{"compound": "S substituting for Co at the Σ3 (112)[1-10] symmetric tilt grain boundary in fluorite CoSi2", "system": "solute coverage 0.96 atoms/nm²", "method": "RPBE", "remark": "not checked against measurements", "ΔE_seg, most stable site, referenced to the like site in bulk CoSi2 (negative for binding) [eV]": -0.51}